First-principles data

With rev-vdW-DF2, we obtain for one B dopant at a first-layer Rh lattice site of the Rh(110) slab (relaxed B position: off-site) a height of B above the clean surface's top atoms of -0.68 Å, a displacement of B from the lattice site of 1.03 Å, a distance from B to the nearest Rh of 2.05 Å, a Bader charge of B of 0.24 e and a largest displacement of a host atom of 0.07 Å.
Calculations on the transition state for diffusion of B into the Co/Si-terminated CoSi(100) surface (1.3 B atoms/nm², between its most stable site up to 2.15 Å deep and that 2.15 to 4.3 Å deep) with rev-vdW-DF2 (remark: the saddle leads to a state with a displaced host atom) yield a height of B above the clean surface's top atoms of -3.22 Å, a distance from B to the nearest Co of 1.97 Å, a distance from B to the nearest Si of 1.98 Å and a Bader charge of B of -0.99 e.
With rev-vdW-DF2, we obtain for B in place of one Ru atom 4.2 Å below the Ru(0001) surface a height of B above the clean surface's top atoms of -4.46 Å, a displacement of B from the lattice site of 0.68 Å, a distance from B to the nearest Ru of 2.23 Å, a Bader charge of B of -0.11 e and a largest displacement of a host atom of 0.09 Å.
Calculations on subsurface interstitial B in stepped Mo(321) (B: 1.8 at./nm², strongest-binding site ≤ 2.15 Å deep) with rev-vdW-DF2 yield a height of B above the clean surface's top atoms of -2.51 Å, a distance from B to the nearest Mo of 2.03 Å and a Bader charge of B of -0.85 e.
With rev-vdW-DF2, we obtain for a single B-for-Ti substitution 0.2 Å under the mixed Si–Ti termination of Ti₅Si₃(0001) (relaxed B position: off-site) a height of B above the clean surface's top atoms of -1.20 Å, a displacement of B from the lattice site of 1.97 Å, a distance from B to the nearest Ti of 2.17 Å, a distance from B to the nearest Si of 2.22 Å, a Bader charge of B of -1.40 e and a largest displacement of a host atom of 0.78 Å.
With rev-vdW-DF2, we obtain for B-doped Nb(110) (one substitutional dopant, site 2.2 Å below the surface) a height of B above the clean surface's top atoms of -2.73 Å, a displacement of B from the lattice site of 0.70 Å, a distance from B to the nearest Nb of 2.27 Å, a Bader charge of B of -1.18 e and a largest displacement of a host atom of 1.19 Å.
With rev-vdW-DF2, we obtain for B in place of one Ta atom 3.3 Å below the N-terminated ε-TaN(10-11) surface (B relaxes off the site) a height of B above the clean surface's top atoms of -3.10 Å, a displacement of B from the lattice site of 0.88 Å, a distance from B to the nearest N of 1.56 Å, a Bader charge of B of 0.99 e and a largest displacement of a host atom of 0.41 Å.
Calculations on B-doped W(110) (one substitutional dopant, site 4.4 Å below the surface) (relaxed B position: off-site) with rev-vdW-DF2 yield a height of B above the clean surface's top atoms of -5.04 Å, a displacement of B from the lattice site of 0.82 Å, a distance from B to the nearest W of 2.31 Å, a Bader charge of B of -0.66 e and a largest displacement of a host atom of 0.07 Å.
Calculations on interstitially dissolved B in the subsurface region of Al₃Sc(111) terminated by Al and Sc (B: 1.1 at./nm², strongest-binding site ≤ 2.15 Å deep) with rev-vdW-DF2 (remark: a host atom moved far off its site) yield a height of B above the clean surface's top atoms of -0.74 Å, a distance from B to the nearest Al of 2.14 Å and a Bader charge of B of -2.51 e.
Calculations on B substituting for one Si atom in the top layer of the Ni/Si-terminated NiSi(010) surface (indices refer to a cell with b < a < c) with rev-vdW-DF2 (remark: run without spin, though it may be magnetic) yield a height of B above the clean surface's top atoms of -0.63 Å, a displacement of B from the lattice site of 0.71 Å, a distance from B to the nearest Ni of 1.99 Å, a distance from B to the nearest Si of 2.24 Å, a Bader charge of B of -0.14 e and a largest displacement of a host atom of 0.14 Å.
Calculations on B_Mo in MoSi₂(110) (tetragonal, Mo/Si termination, site depth 2.3 Å) (relaxed B position: off-site) with rev-vdW-DF2 (remark: metastable, as the impurity lies lower away from the site) yield a height of B above the clean surface's top atoms of -1.05 Å, a displacement of B from the lattice site of 1.45 Å, a distance from B to the nearest Si of 2.04 Å, a distance from B to the nearest Mo of 2.37 Å, a Bader charge of B of -0.82 e and a largest displacement of a host atom of 0.85 Å.
Calculations on a single B_Si defect 0.4 Å beneath the Si-terminated ZrSi₂(021) surface (axes c < a < b, B relaxes off the site) with rev-vdW-DF2 yield a height of B above the clean surface's top atoms of -1.27 Å, a displacement of B from the lattice site of 0.89 Å, a distance from B to the nearest Si of 2.11 Å, a Bader charge of B of -1.10 e and a largest displacement of a host atom of 0.13 Å.
With rev-vdW-DF2, we obtain for B/Ta(110) (1.6 B atoms per nm², energetically preferred site) a height of B above the clean surface's top atoms of 0.81 Å, a distance from B to the nearest Ta of 2.14 Å and a Bader charge of B of -1.11 e.
With rev-vdW-DF2, we obtain for a single B-for-Rh substitution 4.3 Å under the mixed Al–Rh termination of RhAl(110) a height of B above the clean surface's top atoms of -3.69 Å, a displacement of B from the lattice site of 0.80 Å, a distance from B to the nearest Al of 2.17 Å, a distance from B to the nearest Rh of 2.45 Å, a Bader charge of B of -1.00 e and a largest displacement of a host atom of 0.35 Å.
With rev-vdW-DF2, we obtain for one B dopant at a first-layer Ti lattice site of the Ti(0001) slab (remark: magnetic, but relaxed without spin) a height of B above the clean surface's top atoms of -0.52 Å, a displacement of B from the lattice site of 0.77 Å, a distance from B to the nearest Ti of 2.32 Å, a Bader charge of B of -1.72 e and a largest displacement of a host atom of 0.58 Å.
Calculations on the Si-terminated (112) slab of tetragonal WSi₂ with B substituted at one Si site 2.5 Å below the surface with rev-vdW-DF2 yield a height of B above the clean surface's top atoms of -2.76 Å, a displacement of B from the lattice site of 0.45 Å, a distance from B to the nearest Si of 2.19 Å, a distance from B to the nearest W of 2.33 Å, a Bader charge of B of -0.72 e and a largest displacement of a host atom of 0.63 Å.